Calculated properties

At the r2SCAN level, V_Mo^{0} in Ta3Mo in Immm, No. 71 (36 atoms per supercell) shows an electronic density of states near the Fermi level (within about 0.4 eV) of 0.913 states/eV per atom.